DFT results

## PbZrO3 (Pbam), Si on Pb's site, on the 4g site with 4 O neighbours at a mean 2.50 Å
DFT-r2SCAN results
Bader charge of the Si atom in charge state +2: 3.28 e
Bader charge of the Si atom in charge state 0: 1.78 e
Bader charge of the Si atom in charge state -2: 1.76 e

## isolated Si adatom on an unsupported 1T-PtSe2 monolayer
DFT-HSE06 results
remark: the same atoms are lower as another defect; such sites, shapes and spins missed their lab check
q_Bader(Si), charge state +1: 2.00 e
N_↑ − N_↓ (q = 0): 0.0 Bohr magnetons
nearest-neighbour Si–Se distance in charge state 0: 2.19 angstrom
q_Bader(Si), charge state 0: 2.09 e
N_↑ − N_↓ (q = -1): 1 Bohr magnetons
nearest-neighbour Si–Se distance in charge state -1: 2.19 angstrom

## unpassivated clean InSb(110) surface, neutral Si atom on Sb's site, 1.80 nm² surface cell
r²SCAN+rVV10 results
QTAIM charge of the Si atom in the top atomic layer: -0.37 e
Si Bader charge, second atomic layer: -0.41 e
net Bader charge on the Si atom in the third atomic layer: -0.40 e
atoms-in-molecules charge of Si, fourth atomic layer: -0.39 e
QTAIM charge of the Si atom in the sixth atomic layer: -0.39 e